Simulation summary

[optB88-vdW] orthorhombic Hf5C4N (010) (space group Immm), 4.6 Å thick film (remark: doubtful: it includes the strain energy of another functional's geometry): surface energy = 2.15 J/m²
[PBEsol] monoclinic CoCu7 (space group P2_1/m): net moment = 0.17 μB per atom
[optPBE-vdW] rhombohedral La8AsP3Te4 (space group R-3m), neutral As-on-Te antisite defect (As_Te) (site 2 of 2), 32-atom cell, μ_i = μ_i(pure element) (remark: doubtful: it includes the strain energy of another functional's geometry): defect formation energy = 0.37 eV
[PBEsol] NbMo3Al2C2 (space group P3m1), Ge substituting for Al (next to 6 Al, 3 Mo and 3 Nb), 1 in 8: density of states within about 0.4 eV of the Fermi level = 0.555 states/eV per atom
[HSE06] rhombohedral MgHg2ZnTe4 (11-20) (space group R3m), 4.5 Å thick film: mean distance to the nearest neighbour = 2.681 Å, distance between the film's outermost nuclei = 2.898 Å, shortest distance between two atoms = 2.577 Å
[r²SCAN+rVV10] Ni5Si (space group P-62m), (10-10) surface, 3.7 Å film: net moment = 0.43 μB per atom
[r2SCAN] orthorhombic Cs2AgAs (space group Cmcm), neutral Cs self-interstitial (Cs_i), 32-atom host supercell: largest shift of a host atom = 1.626 Å
[PBEsol] monoclinic Ta5TiC5Si (space group Cm): bulk modulus = 183 GPa
[TM] Ca2Rh (space group I4/mcm) (remark: doubtful: it includes the strain energy of another functional's geometry): energy of formation = -0.21 eV per atom
[r2SCAN] tetragonal Nb14WMn (space group P4/mmm), neutral Nb monovacancy (V_Nb) (site 2 of 5), 32-atom host supercell: density of states within about 0.4 eV of the Fermi level = 1.117 states/eV per atom
[rMS-RPBEl] cubic NbIrCu4 (space group F-43m), Pd replacing Cu (Pd_Cu), sublattice concentration 1/16: density of states within about 0.4 eV of the Fermi level = 0.415 states/eV per atom
[TM] orthorhombic RbInPo (001) (space group Cmcm), 5.5 Å thick film: calculated band gap = 1.05 eV
[PET-MAD-S 1.6 (machine-learned potential)] tetragonal TiRu5Si4 (101) (space group P4/mmm), 8.6 Å thick film: surface energy = 2.66 J/m²
[PBEsol] triclinic Zn25Cd2 (space group P1), middle dopant pair: density of states within about 0.4 eV of the Fermi level = 0.209 states/eV per atom
[HSE06] tetragonal Cu14ZnIn (space group P4/mmm), neutral Cu monovacancy (V_Cu) (site 4 of 5), 32-atom cell, μ_i = μ_i(pure element) (remark: doubtful: it includes the strain energy of another functional's geometry): defect formation energy = 1.15 eV
[r²SCAN+rVV10] monoclinic K2ThSnSe4 (space group P2/m), neutral H at an interstitial site (H_i), 32-atom host supercell: calculated widest gap near the Fermi level = 1.589 eV, calculated gap between filled and empty levels = 0.000 eV
[rev-vdW-DF2] tetragonal Y2Pt2Bi (space group P4/mbm), neutral Y monovacancy (V_Y), 30-atom cell, μ_i = μ_i(pure element) (remark: doubtful: it includes the strain energy of another functional's geometry): defect formation energy = 4.11 eV
[r²SCAN+D3(BJ)-ATM] triclinic CaCuW2O8 (space group P-1), neutral H at an interstitial site (H_i), 36-atom host supercell: net spin moment of the cell = 2 μB, largest spin moment on one atom = 0.598 μB
[r2SCAN] tetragonal YZr2N3 (001) (space group I4/mmm), 13.9 Å thick film: surface energy = 1.71 J/m²
[PBEsol] orthorhombic Sr2Ga3 (001) (space group Cmcm), 4.3 Å thick film: density of states within about 0.2 eV of the Fermi level = 0.574 states/eV per atom
[OFR2] SbPTe3 (space group C2/m) (remark: doubtful: it includes the strain energy of another functional's geometry): energy of formation = 0.03 eV per atom
[rVV10] orthorhombic VBr2I (space group Cmcm), S replacing Br (S_Br), sublattice concentration 1/16: density of states within about 0.4 eV of the Fermi level = 0.601 states/eV per atom, spin polarisation near the Fermi level = 91.94 %, net spin moment of the cell = 15 μB, largest spin moment on one atom = 1.884 μB
[OFR2] trigonal Sc3Rh2 (0001) (space group P-3m1), 5.5 Å thick film: density of states within about 0.2 eV of the Fermi level = 0.700 states/eV per atom
[WC] tetragonal CaMgLa2 (110) (space group P4/mmm), 8.5 Å thick film (remark: doubtful: it includes the strain energy of another functional's geometry): surface energy = 0.88 J/m²
[r²SCAN+D4] trigonal Cu2Ag7 (space group P-31m): density of states within about 0.4 eV of the Fermi level = 0.246 states/eV per atom
[PBEsol] tetragonal Nb4Cu8AlGa3 (space group I4/mmm): volume = 13.7 Å³ per atom
[HSE06] tetragonal CoAl2S4 (space group I4_1/amd), Hg replacing Al (Hg_Al), sublattice concentration 1/8 (remark: not the ground state; doubtful: the moment doesn't fit the electron count, so bands are partly filled on this k-mesh): calculated widest gap near the Fermi level = 0.873 eV, calculated gap between filled and empty levels = 0.000 eV, net spin moment of the cell = 11.75 μB, largest spin moment on one atom = 2.561 μB
[r2SCAN] trigonal Y3Zr2N4 (space group P-3m1): density of states within about 0.4 eV of the Fermi level = 0.381 states/eV per atom
[r2SCAN] VFe2Pt3, (110)-oriented film, t_film ≈ 8 Å, surface ∥ parent {110}_tet, Co replacing the outermost Fe (remark: doubtful): density of states within about 0.2 eV of the Fermi level = 0.773 states/eV per atom, spin polarisation near the Fermi level = -28.38 %, largest spin moment on one atom = 3.282 μB
[PBEsol] orthorhombic Cs2AuBi (space group Cmcm), neutral Bi-on-Au antisite defect (Bi_Au), 32-atom cell, μ_i = μ_i(pure element): defect formation energy = 0.60 eV
[SOGGA] trigonal Ba3YNb2O9 (space group P-3m1), neutral Ba monovacancy (V_Ba) (site 2 of 2), 30-atom cell, μ_i = μ_i(pure element) (remark: doubtful: it includes the strain energy of another functional's geometry): defect formation energy = 3.11 eV
[PBEsol] tetragonal BaSrMg2Si2 (space group P4mm), neutral Mg-on-Ba antisite defect (Mg_Ba), 24-atom cell, μ_i = μ_i(pure element): defect formation energy = 1.60 eV